Relaxed structures from a DFT study of these cases:
- an In dangling bond (backed by two P and one O) with added H near the interface of HfO2 on In-terminated InP(001)
- an In dangling bond (backed by two P and one O) near the interface of HfO2 on In-terminated InP(001)

They can include metastable forms and reference structures, such as a clean host or a free molecule. Learned potentials proposed many of the starting structures, and made any amorphous part.

A periodic cell (H3Hf40In48O91P40, charge -1), relaxed in r2SCAN:
222
Lattice="11.8136 0 0 0 11.8136 0 -0.8021 0.7051 27.9106" pbc="T T T"
H 9.523 10.473 0.137
O 1.321 1.621 0.216
In 9.153 5.594 0.158
In 11.659 8.821 0.222
In 5.281 9.279 0.25
In 8.742 0.163 0.593
In 11.53 3.124 0.738
In 2.717 0.13 1.141
P 7.144 4.528 1.458
P 1.321 4.847 1.633
P 10.017 7.507 1.62
P 4.008 7.559 1.605
P 4.285 1.94 1.812
P 6.921 10.564 1.754
P 1.004 10.374 1.957
P 10.003 1.697 2.123
In 5.631 6.073 2.978
In 8.467 9.034 3.105
In 2.624 3.345 3.222
In 11.546 6.101 3.174
In 5.582 0.24 3.3
In 8.41 3.238 3.306
In 2.632 8.933 3.284
In 11.474 0.146 3.474
P 7.022 7.529 4.59
P 1.228 1.73 4.71
P 4.191 4.723 4.664
P 9.995 4.693 4.662
P 1.157 7.516 4.746
P 9.927 10.417 4.731
P 4.05 10.538 4.674
P 7.031 1.709 4.772
In 11.467 3.194 6.147
In 5.542 9.022 6.106
In 2.636 0.205 6.219
In 8.507 0.176 6.207
In 5.546 3.196 6.2
In 2.672 6.091 6.207
In 8.509 6.124 6.164
In 11.491 8.994 6.203
P 10.03 1.691 7.625
P 1.15 4.636 7.643
P 6.95 10.502 7.593
P 4.078 1.727 7.673
P 7.044 4.642 7.68
P 10.015 7.501 7.659
P 4.108 7.582 7.688
P 1.165 10.515 7.66
In 9.295 9.831 8.466
In 5.57 12.011 9.048
In 8.551 3.137 9.101
In 2.573 3.168 9.14
In 5.516 6.05 9.157
In 11.5 6.104 9.152
In 2.605 9.047 9.167
In 11.41 11.911 9.158
H 7.793 8.174 9.952
P 7.089 1.595 10.561
P 1.113 1.682 10.598
P 10.035 4.588 10.59
P 4.115 10.573 10.56
P 3.998 4.64 10.673
P 1.113 7.59 10.68
P 6.959 7.409 10.801
P 10.116 10.385 10.858
In 5.535 3.064 11.948
In 2.644 12.052 12.013
In -0.248 3.231 12.115
In 5.545 9.136 12.071
In 8.549 11.906 12.077
In 8.609 5.954 12.168
In 2.506 6.125 12.225
In -0.317 8.907 12.411
P 9.999 1.698 13.448
P 6.972 4.488 13.46
P 4.15 1.644 13.586
P 4.086 7.71 13.568
P 1.353 10.545 13.563
P 7.034 10.501 13.608
P 0.944 4.766 13.78
P 9.991 7.301 13.791
In 2.828 3.435 14.739
In 11.363 11.868 14.694
In 5.616 6.13 14.793
In 8.314 2.888 14.865
In 8.405 8.881 15.003
In 2.983 9.393 15.128
In 5.751 12.117 15.087
O 10.181 10.191 15.183
O 3.989 5.067 15.606
In 11.016 5.987 15.797
O 9.489 4.304 15.906
O 7.087 7.165 15.893
O 7.223 1.482 15.953
O 4.487 10.625 16.062
H 2.148 8.922 16.559
O -0.393 7.941 16.744
O 2.511 3.076 16.802
O -0.189 11.826 16.767
O 0.958 5.647 17.145
Hf 10.716 9.862 17.058
O 8.62 9.045 17.166
Hf 3.129 5.107 17.434
O 5.066 1.163 17.616
O 6.996 3.623 17.705
Hf 8.928 4.086 17.8
O 6.827 11.242 17.804
O 9.113 2.045 17.924
O 10.26 5.761 17.933
O 3.007 7.109 17.857
Hf 7.194 7.399 17.875
O -0.034 2.823 17.971
Hf 4.848 10.868 17.989
Hf 7.109 1.519 18.158
Hf 3.392 2.018 18.243
Hf 0.987 7.556 18.228
O 5.83 8.806 18.28
O 9.758 11.131 18.331
Hf 10.934 1.079 18.384
O 4.396 3.856 18.355
O 5.476 6.31 18.366
O 0.59 9.551 18.355
O 2.932 11.787 18.433
Hf 0.076 4.553 18.813
O 7.848 5.603 18.947
Hf 8.115 10.174 19.031
O 2.049 4.847 19.219
Hf 5.987 4.562 19.447
Hf 4.254 7.663 19.426
O 8.509 7.98 19.406
O 3.986 9.773 19.547
O 9.932 4.148 19.614
O 0.459 11.904 19.623
Hf 1.873 10.438 19.682
O 6.3 2.585 19.851
O -0.204 6.856 19.884
O 7.735 12.271 19.912
Hf 9.525 6.333 20.015
O 2.148 8.182 19.954
O 3.085 2.475 20.16
O 10.403 1.494 20.52
O 4.156 5.624 20.509
O 6.803 9.814 20.629
O 9.51 10.122 20.615
O 5.007 12.103 20.657
O 0.317 4.06 20.799
Hf 2.324 4.301 21.176
O 0.548 9.894 21.347
Hf 10.96 11.474 21.257
Hf 6.771 1.401 21.411
O 4.857 8.002 21.389
Hf 4.978 10.218 21.441
Hf 10.247 3.287 21.479
O 6.496 4.993 21.482
O 2.838 11.085 21.5
O 9.309 5.222 21.732
Hf 0.989 7.788 21.716
Hf 3.386 1.255 21.762
O 8.245 2.739 22.045
Hf 8.214 9.897 22.122
O 1.982 2.673 22.32
Hf 5.018 6.135 22.332
O 1.827 5.979 22.365
O 5.011 2.093 22.528
O 8.219 7.975 22.497
O 6.711 11.399 22.607
O 0.442 12.264 22.617
O 9.668 11.231 22.836
O -0.475 7.712 22.934
O 2.293 8.748 22.988
O 3.921 4.527 23.064
Hf 7.866 4.618 23.157
O -0.599 3.392 23.253
Hf 1.633 10.682 23.266
O 4.615 10.189 23.424
O 2.74 0.75 23.757
O 6.528 6.068 23.847
Hf 0.768 2.063 23.919
O 4.034 6.8 24.125
O 6.561 3.277 24.326
O 9.098 5.949 24.306
O 8.049 9.846 24.262
O -0.058 10.017 24.292
Hf 4.612 2.999 24.405
Hf 2.23 5.663 24.414
Hf 8.056 7.747 24.482
O 8.971 3.441 24.568
Hf 6.252 10.879 24.614
O 10.849 0.914 24.741
O 2.196 3.583 24.687
O 0.19 5.897 24.798
O 6.003 8.475 24.763
Hf 3.733 8.802 24.792
Hf 9.885 10.805 24.805
O 5.233 0.901 24.932
Hf -0.11 8.037 24.904
O 2.453 10.365 25.128
Hf 10.437 4.663 25.169
O 1.966 7.599 25.289
O 7.961 12.036 25.255
O 9.802 8.572 25.388
Hf 7.825 2.151 25.596
Hf 5.502 6.55 25.708
Hf 3.409 12.085 25.776
O 1.437 1.217 25.915
O -0.062 3.228 25.856
O 4.965 4.619 25.933
O 4.836 10.431 26.099
O 3.725 2.378 26.381
O 7.359 6.874 26.372
Hf -0.615 1.2 26.641
O 4.191 7.772 26.639
Hf 1.858 3.262 26.684
O 2.237 5.223 26.673
O 10.671 11.073 26.74
O 9.41 2.026 26.94
O 9.807 5.045 27.112
O 0.193 8.2 27.057
O 6.739 2.267 27.284
In 1.984 7.157 27.514
O 3.135 11.594 27.743
In 5.125 3.486 27.798

A periodic cell (H3Hf40In48O91P40, charge +1), relaxed in HSE06:
222
Lattice="11.8136 0 0 0 11.8136 0 -0.8021 0.7051 27.9106" pbc="T T T"
O 1.335 1.624 0.225
In 9.135 5.599 0.165
In 11.699 8.833 0.238
In 5.275 9.319 0.255
H 9.597 10.488 0.294
In 8.768 0.191 0.608
In 11.555 3.144 0.744
In 2.725 0.153 1.144
P 7.162 4.497 1.508
P 10.056 7.49 1.638
P 4.01 7.57 1.602
P 1.34 4.844 1.683
P 6.941 10.57 1.761
P 4.315 1.92 1.869
P 1.048 10.37 1.997
P 10.032 1.723 2.138
In 5.617 6.061 2.937
In 8.484 9.011 3.062
In 2.642 3.333 3.238
In 11.552 6.078 3.204
In 5.602 0.216 3.323
In 8.432 3.213 3.344
In 2.662 8.922 3.315
In 11.496 0.158 3.45
P 6.992 7.539 4.541
P 1.24 1.718 4.728
P 4.213 4.715 4.674
P 10.01 4.67 4.732
P 9.939 10.425 4.701
P 4.084 10.52 4.738
P 7.058 1.667 4.816
P 1.157 7.51 4.784
In 8.395 6.083 6.072
In 5.601 9.018 6.131
In 2.634 0.196 6.219
In 11.467 3.121 6.167
In 5.568 3.182 6.198
In 2.723 6.11 6.201
In 11.534 9.078 6.15
In 8.556 11.956 6.202
P 9.771 7.746 7.461
P 1.215 4.578 7.616
P 10.057 1.601 7.67
P 4.12 1.682 7.663
P 7.055 4.627 7.694
P 4.154 7.581 7.695
P 1.146 10.527 7.69
P 7.066 10.482 7.65
H 10.44 6.753 8.219
In 2.66 3.12 9.146
In 8.561 3.093 9.087
In 2.652 9.056 9.134
In 5.612 11.999 9.068
In 5.58 6.085 9.199
In 8.487 9.076 9.231
In 11.499 11.962 9.221
In 0.082 5.77 9.494
P 7.092 1.609 10.57
P 1.157 1.703 10.632
P 10.024 4.551 10.612
P 4.141 10.559 10.554
P 4.024 4.661 10.665
P 7.091 7.526 10.669
P 1.19 7.628 10.712
P 10.082 10.409 10.705
In 5.541 3.084 11.957
In 5.595 9.085 12.031
In 2.682 12.04 12.018
In 8.584 6.022 12.132
In 8.543 11.903 12.06
In -0.246 3.202 12.173
In 2.572 6.129 12.278
In -0.356 8.918 12.358
P 9.993 1.664 13.439
P 6.994 4.514 13.428
P 1.315 10.544 13.503
P 4.164 1.647 13.568
P 4.135 7.717 13.56
P 7.046 10.486 13.572
P 0.97 4.765 13.765
P 9.988 7.324 13.758
In 2.846 3.427 14.749
In 11.358 11.856 14.71
In 8.312 2.899 14.847
In 5.631 6.116 14.808
In 8.402 8.888 15.013
In 2.978 9.4 15.082
In 5.768 12.109 15.057
O 10.193 10.17 15.164
O 3.99 5.071 15.59
In 10.998 6.009 15.813
O 7.2 1.507 15.91
O 9.477 4.314 15.876
O 7.085 7.168 15.884
O 4.471 10.648 16.003
H 2.143 8.933 16.501
O -0.406 7.938 16.734
O 2.51 3.076 16.788
O -0.21 11.828 16.756
O 0.941 5.647 17.128
O 8.607 9.052 17.148
Hf 10.712 9.866 17.058
Hf 3.105 5.111 17.425
O 5.049 1.161 17.606
O 6.988 3.63 17.7
Hf 8.918 4.089 17.784
O 2.985 7.111 17.849
O 6.803 11.251 17.78
O 9.089 2.049 17.902
O 10.252 5.75 17.905
Hf 7.182 7.417 17.874
O -0.07 2.823 17.956
Hf 4.826 10.866 17.95
Hf 7.083 1.53 18.148
Hf 3.387 2.025 18.245
Hf 0.968 7.551 18.232
O 4.381 3.871 18.344
O 5.807 8.822 18.256
O 0.597 9.547 18.325
O 9.742 11.129 18.313
Hf 10.902 1.086 18.389
O 5.473 6.332 18.386
O 2.925 11.793 18.419
Hf 0.059 4.549 18.803
O 7.842 5.611 18.925
Hf 8.089 10.201 19.035
O 2.031 4.843 19.2
Hf 5.974 4.572 19.444
Hf 4.236 7.676 19.421
O 8.494 7.988 19.394
O 3.973 9.786 19.533
O 9.915 4.163 19.602
O 0.429 11.892 19.611
Hf 1.858 10.449 19.676
O 6.283 2.593 19.841
O -0.225 6.848 19.865
O 2.129 8.191 19.943
O 7.702 12.282 19.887
Hf 9.505 6.331 20.007
O 3.074 2.476 20.159
O 10.388 1.497 20.512
O 4.137 5.618 20.513
O 6.786 9.828 20.633
O 9.475 10.154 20.611
O 4.995 12.117 20.689
O 0.303 4.056 20.783
Hf 2.308 4.301 21.162
O 0.538 9.9 21.344
Hf 10.945 11.477 21.258
Hf 6.749 1.411 21.407
O 4.839 8.004 21.373
Hf 4.959 10.222 21.434
Hf 10.231 3.298 21.473
O 6.484 5.009 21.479
O 2.823 11.097 21.494
O 9.295 5.227 21.726
Hf 0.994 7.802 21.721
Hf 3.377 1.265 21.772
O 8.23 2.752 22.046
Hf 8.197 9.908 22.134
O 1.974 2.685 22.321
Hf 5.003 6.137 22.33
O 1.822 5.981 22.356
O 5.001 2.111 22.537
O 8.197 7.991 22.518
O 6.72 11.421 22.617
O 0.426 12.27 22.615
O 9.672 11.203 22.849
O -0.458 7.724 22.945
O 2.299 8.765 22.974
O 3.917 4.537 23.088
O -0.62 3.388 23.248
Hf 7.852 4.62 23.159
Hf 1.615 10.688 23.263
O 4.628 10.187 23.421
O 2.719 0.752 23.755
Hf 0.751 2.068 23.907
O 6.51 6.066 23.855
O 4.021 6.802 24.128
O 6.558 3.277 24.345
O 9.074 5.951 24.319
O 8.026 9.855 24.276
O -0.062 10.023 24.312
Hf 4.614 3.011 24.413
Hf 2.209 5.676 24.398
Hf 8.036 7.755 24.492
O 8.959 3.451 24.587
Hf 6.24 10.901 24.62
O 2.166 3.598 24.684
O 10.832 0.91 24.754
O 0.17 5.904 24.812
O 5.983 8.467 24.786
Hf 3.732 8.808 24.779
Hf 9.875 10.801 24.819
O 5.205 0.912 24.938
Hf -0.123 8.045 24.912
O 2.457 10.373 25.116
Hf 10.417 4.678 25.185
O 1.951 7.609 25.264
O 7.944 12.04 25.288
O 9.79 8.583 25.391
Hf 7.825 2.156 25.613
Hf 5.485 6.55 25.708
Hf 3.386 12.094 25.772
O 1.422 1.234 25.907
O -0.092 3.235 25.875
O 4.973 4.616 25.981
O 4.826 10.443 26.11
O 3.706 2.392 26.401
O 7.334 6.877 26.398
Hf -0.62 1.206 26.639
O 4.154 7.764 26.638
Hf 1.841 3.282 26.663
O 2.217 5.24 26.686
O 10.664 11.077 26.767
O 9.399 2.017 26.969
O 9.8 5.055 27.15
O 0.212 8.208 27.076
O 6.743 2.262 27.312
In 2.022 7.188 27.47
In 5.126 3.468 27.809
O 3.117 11.606 27.75

A periodic cell (H3Hf40In48O91P40, charge +1), relaxed in HSE06:
222
Lattice="11.8136 0 0 0 11.8136 0 -0.8021 0.7051 27.9106" pbc="T T T"
O 1.34 1.618 0.229
In 9.136 5.588 0.158
In 11.708 8.831 0.232
In 5.276 9.305 0.247
H 9.527 10.453 0.196
In 8.748 0.159 0.588
In 11.544 3.126 0.735
In 2.727 0.145 1.144
P 7.164 4.483 1.509
P 10.056 7.486 1.625
P 3.999 7.566 1.601
P 1.327 4.824 1.688
P 6.936 10.544 1.779
P 4.319 1.907 1.878
P 1.053 10.36 2
P 10.038 1.669 2.122
In 5.588 6.038 2.918
In 8.504 8.996 3.065
In 2.633 3.315 3.241
In 11.556 6.095 3.192
In 5.599 0.199 3.334
In 8.431 3.15 3.311
In 2.661 8.914 3.328
In 11.5 0.129 3.471
P 6.964 7.544 4.536
P 1.237 1.703 4.734
P 10.027 4.627 4.703
P 4.205 4.701 4.679
P 9.939 10.396 4.727
P 7.055 1.65 4.828
P 1.149 7.51 4.79
P 4.086 10.508 4.753
In 8.13 5.765 5.844
In 2.643 0.199 6.234
In 5.52 3.131 6.208
In 11.493 3.111 6.203
In 2.689 6.078 6.212
In 5.576 9.006 6.177
In 11.563 9.096 6.184
In 8.556 11.939 6.22
H 9.484 6.898 7.075
P 1.169 4.608 7.647
P 10.051 1.597 7.678
P 4.098 1.677 7.704
P 7.006 4.578 7.737
P 4.112 7.574 7.702
P 7.084 10.449 7.664
P 1.167 10.552 7.71
P 10.245 7.754 7.913
In 8.585 3.087 9.131
In 5.618 11.984 9.081
In 2.616 3.163 9.159
In -0.201 6.043 9.245
In 5.549 6.113 9.215
In 2.623 9.05 9.182
In 11.502 11.974 9.238
In 8.518 9.076 9.27
P 7.089 1.605 10.578
P 1.156 1.713 10.645
P 10.037 4.585 10.59
P 4.14 10.558 10.564
P 4.022 4.662 10.673
P 7.088 7.529 10.674
P 1.169 7.592 10.706
P 10.088 10.437 10.737
In 5.541 3.088 11.961
In 5.591 9.087 12.042
In 2.681 12.046 12.027
In -0.248 3.248 12.143
In 8.585 6.007 12.126
In 8.548 11.923 12.087
In 2.546 6.13 12.261
In -0.327 8.914 12.346
P 10.006 1.694 13.439
P 6.99 4.517 13.434
P 1.316 10.552 13.514
P 4.164 1.654 13.573
P 4.123 7.714 13.557
P 7.047 10.49 13.577
P 9.987 7.331 13.748
P 0.966 4.772 13.772
In 2.841 3.432 14.747
In 11.355 11.87 14.706
In 8.315 2.905 14.848
In 5.626 6.125 14.805
In 8.407 8.89 15.008
In 2.981 9.402 15.081
In 5.77 12.116 15.056
O 10.189 10.185 15.166
O 3.989 5.074 15.592
In 10.998 6.016 15.803
O 7.202 1.512 15.914
O 9.477 4.324 15.881
O 7.083 7.172 15.885
O 4.473 10.653 16.004
H 2.154 8.937 16.509
O -0.405 7.945 16.733
O 2.509 3.079 16.79
O -0.212 11.838 16.757
O 0.94 5.654 17.13
O 8.609 9.057 17.149
Hf 10.712 9.873 17.054
Hf 3.103 5.113 17.422
O 5.052 1.165 17.608
O 6.99 3.635 17.704
Hf 8.92 4.095 17.786
O 6.806 11.255 17.784
O 9.091 2.055 17.904
O 10.254 5.759 17.911
O 2.987 7.112 17.852
Hf 7.183 7.422 17.872
Hf 4.829 10.87 17.948
O -0.07 2.831 17.957
Hf 7.086 1.534 18.147
Hf 3.389 2.03 18.245
Hf 0.969 7.559 18.228
O 4.382 3.877 18.344
O 5.807 8.826 18.255
O 0.597 9.554 18.325
O 9.745 11.134 18.317
Hf 10.904 1.091 18.387
O 5.476 6.338 18.391
O 2.927 11.798 18.421
Hf 0.06 4.556 18.803
O 7.844 5.617 18.925
Hf 8.093 10.203 19.033
O 2.032 4.843 19.201
Hf 5.976 4.574 19.441
Hf 4.238 7.682 19.419
O 8.496 7.993 19.395
O 3.976 9.791 19.534
O 9.917 4.167 19.606
O 0.43 11.898 19.613
Hf 1.86 10.455 19.674
O 6.283 2.596 19.843
O -0.22 6.857 19.868
O 2.131 8.199 19.942
O 7.705 12.286 19.89
Hf 9.507 6.337 20.004
O 3.076 2.48 20.161
O 10.39 1.504 20.517
O 4.135 5.619 20.517
O 6.789 9.831 20.634
O 9.478 10.156 20.613
O 4.997 12.122 20.693
O 0.304 4.063 20.786
Hf 2.311 4.304 21.159
O 0.539 9.905 21.346
Hf 10.945 11.482 21.257
Hf 6.753 1.415 21.405
O 4.84 8.007 21.373
Hf 4.961 10.226 21.431
Hf 10.235 3.304 21.474
O 6.485 5.014 21.48
O 2.824 11.102 21.494
O 9.298 5.233 21.728
Hf 0.994 7.806 21.716
Hf 3.38 1.269 21.772
O 8.231 2.759 22.046
Hf 8.199 9.911 22.134
O 1.976 2.69 22.323
Hf 5.004 6.141 22.328
O 1.825 5.986 22.356
O 5.003 2.117 22.54
O 8.197 7.994 22.521
O 6.723 11.425 22.617
O 0.427 12.274 22.615
O -0.458 7.727 22.942
O 9.675 11.204 22.851
O 2.301 8.768 22.973
O 3.917 4.542 23.094
Hf 7.853 4.626 23.156
O -0.616 3.398 23.256
Hf 1.617 10.691 23.261
O 4.63 10.192 23.42
O 2.719 0.755 23.756
Hf 0.756 2.069 23.907
O 6.511 6.07 23.858
O 4.023 6.805 24.129
O 9.076 5.955 24.323
O 8.028 9.859 24.28
O -0.06 10.026 24.313
Hf 4.616 3.013 24.413
O 6.558 3.283 24.351
Hf 2.213 5.676 24.391
Hf 8.036 7.758 24.493
O 8.961 3.452 24.58
Hf 6.242 10.906 24.617
O 2.168 3.599 24.688
O 10.835 0.914 24.754
O 0.174 5.905 24.809
O 5.984 8.47 24.786
Hf 3.734 8.812 24.773
Hf 9.878 10.803 24.819
O 5.203 0.916 24.939
Hf -0.122 8.045 24.905
O 2.459 10.375 25.115
Hf 10.424 4.676 25.172
O 1.954 7.61 25.26
O 7.947 12.05 25.277
O 9.793 8.586 25.391
Hf 7.83 2.163 25.612
Hf 5.485 6.552 25.707
Hf 3.388 12.094 25.772
O 1.425 1.237 25.907
O -0.09 3.239 25.884
O 4.975 4.62 25.988
O 4.831 10.447 26.109
O 3.707 2.393 26.407
O 7.331 6.882 26.402
Hf -0.616 1.208 26.638
O 4.156 7.773 26.64
Hf 1.842 3.285 26.666
O 2.22 5.241 26.692
O 10.668 11.081 26.771
O 9.404 2.023 26.97
O 9.796 5.046 27.147
O 0.215 8.203 27.075
O 6.742 2.254 27.314
In 2.027 7.19 27.46
In 5.123 3.459 27.807
O 3.119 11.598 27.751

A periodic cell (H3Hf40In48O91P40, net moment 1 μB), relaxed in HSE06:
222
Lattice="11.8136 0 0 0 11.8136 0 -0.8021 0.7051 27.9106" pbc="T T T"
O 1.341 1.622 0.225
In 9.139 5.6 0.18
In 11.711 8.827 0.247
H 9.545 10.493 0.204
In 5.283 9.316 0.267
In 8.746 0.178 0.624
In 11.544 3.132 0.75
In 2.733 0.147 1.151
P 7.173 4.493 1.519
P 10.06 7.492 1.643
P 4.034 7.562 1.618
P 1.331 4.837 1.669
P 6.94 10.551 1.786
P 4.322 1.914 1.869
P 1.058 10.364 1.998
P 10.028 1.704 2.142
In 5.652 6.064 2.983
In 8.482 8.992 3.1
In 2.636 3.329 3.229
In 11.561 6.077 3.216
In 5.603 0.206 3.341
In 2.668 8.912 3.329
In 8.438 3.206 3.364
In 11.502 0.146 3.462
P 7.053 7.503 4.609
P 1.252 1.705 4.721
P 4.196 4.715 4.657
P 10.021 4.66 4.732
P 9.942 10.419 4.701
P 7.056 1.659 4.824
P 1.149 7.522 4.788
P 4.095 10.505 4.75
In 5.614 8.994 6.148
In 2.638 0.185 6.231
In 11.496 3.13 6.169
In 5.538 3.179 6.18
In 2.698 6.09 6.202
In 8.522 6.101 6.195
In 11.475 9.042 6.192
In 8.553 11.934 6.209
P 1.191 4.597 7.63
P 10.022 7.574 7.649
P 10.066 1.587 7.656
P 4.109 1.686 7.67
P 7.024 4.605 7.66
P 4.137 7.571 7.694
P 7.09 10.443 7.663
P 1.139 10.516 7.676
In 8.485 3.012 9.042
In 2.622 3.144 9.148
In -0.219 6.142 9.071
In 2.621 9.039 9.148
In 5.601 11.967 9.053
In 5.582 6.08 9.194
In 8.569 8.993 9.184
In 11.509 11.953 9.218
H 8.851 5.727 9.468
P 9.722 4.883 10.278
P 4.114 10.559 10.545
P 7.064 1.569 10.58
P 1.144 1.709 10.631
P 4.018 4.658 10.661
P 1.148 7.575 10.659
P 7.071 7.551 10.667
P 10.075 10.406 10.694
In 5.53 3.082 11.946
In 5.572 9.097 12.007
In 2.662 12.044 12.009
In -0.274 3.315 12.078
In 8.55 11.891 12.064
In 2.525 6.122 12.234
In 8.513 6.052 12.199
In -0.332 8.908 12.297
P 10.007 1.689 13.396
P 6.968 4.491 13.459
P 4.109 7.715 13.531
P 1.303 10.54 13.502
P 4.154 1.647 13.566
P 7.037 10.478 13.566
P 0.969 4.779 13.788
P 9.998 7.337 13.757
In 2.845 3.433 14.747
In 11.341 11.866 14.69
In 8.329 2.873 14.837
In 5.61 6.133 14.792
In 8.401 8.89 15.004
In 5.77 12.111 15.037
In 2.976 9.398 15.067
O 10.178 10.183 15.171
O 3.995 5.074 15.605
In 11.021 6.001 15.789
O 7.201 1.498 15.918
O 9.484 4.302 15.872
O 7.072 7.171 15.881
O 4.475 10.648 16.001
H 2.171 8.933 16.51
O -0.395 7.937 16.732
O -0.214 11.831 16.747
O 2.52 3.073 16.796
Hf 10.715 9.864 17.05
O 0.953 5.647 17.139
O 8.61 9.047 17.151
Hf 3.113 5.106 17.428
O 5.057 1.155 17.62
O 6.997 3.621 17.711
Hf 8.928 4.082 17.776
O 6.81 11.242 17.792
O 9.099 2.041 17.902
O 10.264 5.744 17.899
O 2.994 7.107 17.859
Hf 7.186 7.414 17.866
Hf 4.832 10.861 17.943
O -0.06 2.819 17.959
Hf 7.091 1.522 18.15
Hf 0.976 7.554 18.228
Hf 3.395 2.022 18.251
O 5.809 8.816 18.257
O 0.603 9.549 18.326
O 9.752 11.12 18.321
Hf 10.912 1.079 18.382
O 4.391 3.867 18.352
O 5.481 6.329 18.397
O 2.931 11.79 18.422
Hf 0.069 4.547 18.801
O 7.853 5.609 18.913
Hf 8.099 10.191 19.039
O 2.041 4.83 19.206
Hf 5.987 4.565 19.442
Hf 4.244 7.674 19.424
O 8.5 7.983 19.395
O 3.983 9.785 19.536
O 9.923 4.157 19.598
O 0.437 11.89 19.613
Hf 1.866 10.446 19.677
O 6.289 2.586 19.849
O -0.216 6.848 19.862
O 2.136 8.193 19.947
O 7.712 12.278 19.895
Hf 9.515 6.325 19.995
O 3.082 2.47 20.166
O 10.395 1.494 20.515
O 4.138 5.614 20.523
O 6.795 9.822 20.639
O 9.483 10.147 20.619
O 5.003 12.116 20.702
O 0.308 4.058 20.785
Hf 2.315 4.298 21.165
O 0.545 9.898 21.347
Hf 10.952 11.475 21.26
Hf 6.759 1.408 21.412
O 4.846 8.001 21.378
Hf 4.967 10.219 21.437
Hf 10.24 3.295 21.47
O 6.493 5.008 21.479
O 2.831 11.094 21.498
O 9.303 5.227 21.72
Hf 1.004 7.799 21.725
Hf 3.387 1.262 21.78
O 8.239 2.753 22.048
Hf 8.205 9.906 22.141
O 1.981 2.683 22.326
Hf 5.011 6.133 22.333
O 1.83 5.978 22.363
O 5.01 2.111 22.546
O 8.201 7.991 22.528
O 6.729 11.417 22.623
O 0.432 12.266 22.618
O 9.682 11.199 22.854
O -0.446 7.723 22.951
O 2.307 8.762 22.978
O 3.928 4.534 23.099
O -0.611 3.379 23.243
Hf 7.865 4.62 23.16
Hf 1.623 10.686 23.266
O 4.64 10.181 23.426
O 2.723 0.746 23.758
Hf 0.757 2.066 23.912
O 6.519 6.061 23.859
O 4.031 6.8 24.131
O 9.086 5.951 24.318
O 8.035 9.854 24.288
O -0.053 10.021 24.318
Hf 4.627 3.01 24.424
O 6.572 3.274 24.353
Hf 2.22 5.672 24.407
Hf 8.046 7.753 24.502
O 8.973 3.452 24.584
Hf 6.248 10.901 24.626
O 2.176 3.593 24.689
O 10.842 0.906 24.759
O 0.178 5.901 24.818
O 5.994 8.461 24.793
Hf 3.741 8.803 24.788
Hf 9.886 10.8 24.826
O 5.208 0.906 24.941
Hf -0.109 8.042 24.919
O 2.466 10.369 25.119
Hf 10.424 4.679 25.197
O 1.962 7.604 25.271
O 7.954 12.048 25.278
O 9.801 8.579 25.396
Hf 7.845 2.16 25.622
Hf 5.496 6.545 25.713
Hf 3.393 12.09 25.779
O 1.431 1.23 25.913
O -0.079 3.232 25.869
O 4.985 4.611 25.988
O 4.835 10.437 26.116
O 3.715 2.389 26.402
O 7.345 6.87 26.402
Hf -0.61 1.204 26.647
O 4.165 7.756 26.641
Hf 1.85 3.277 26.669
O 2.23 5.237 26.684
O 10.671 11.075 26.774
O 9.419 2.035 26.97
O 0.228 8.208 27.081
O 9.8 5.055 27.151
O 6.748 2.256 27.314
In 2.031 7.178 27.491
In 5.137 3.467 27.824
O 3.125 11.601 27.753
